Simulation summary

r2SCAN predicts that Y2Ti2Ge2C [I4/mmm] has a plasma frequency of 2.18 eV, a root mean square (RMS) electron velocity on the Fermi surface of 3.05 ×10⁵ m/s, a ρ_0λ product of 35.0 ×10⁻¹⁶ Ω m², a smallest principal plasma frequency of 2.12 eV, a maximum Drude plasma frequency of 2.30 eV and a figure of merit ρλ along the optimal transport axis of 33.3 ×10⁻¹⁶ Ω m².
r²SCAN+rVV10 gives YCeBr₅ [P2₁/m] a CBM effective mass of 11.00 m_e.
r2SCAN predicts that ZrNbNi [P21/m] has a Zr-4d N(E_F) per eV per Zr atom of 0.59, a Nb-4d N(E_F) per eV per Nb atom of 0.52 and a Ni-3d N(E_F) per eV per Ni atom of 0.31.
r2SCAN gives Ru₃Mn₃MgP₄ [P6̄m2] a ρ of 6.88 g cm⁻³.
r²SCAN+U shifted to the HSE06 gap gives CoMgGe₂O₆ [P2₁/c] a refractive index (589 nm, nearly ⊥ ab plane) of 1.83, a n (E ∥ b, λ = 589 nm) of 1.85 and a refractive index at 589 nm in a direction 4° from the a axis of 1.86.
HSE06 predicts that TlKBr₄ [Pnna] has a computed bandgap of 2.80 eV.
r²SCAN+rVV10 gives AgIn2Po3I [Cm] a conduction-band effective mass along b of 0.096 m_e, an electron effective mass at 16° from [101̄] of 0.097 m_e and an electron effective mass at 18° from [101] of 0.22 m_e.
r²SCAN+rVV10 predicts that Cu₂Se₂H [C2/m] has an ε_2 at 3 eV excluding the intraband (Drude) term of 3.5 and an ε_2 at 5 eV excluding the intraband (Drude) term of 5.7.